Simulation summary

Compound & Symmetry & Case & Theory & Quadrupole coupling eQVzz/h of ⁷³Ge [MHz] & Net spin on the atom (in its Voronoi cell) [electrons] \\
\hline
rutile GeO2 & P42/mnm & Cr on Ge's site, charge +1, spin 1/2, about D2h symmetry, nucleus: Ge with 6 O at 1.86 to 1.90 Å, 2.89 Å from the atom with the most spin, mean of 2 alike & DD-PBE0 on HSE06 geometries & 14.6 & 0.011 \\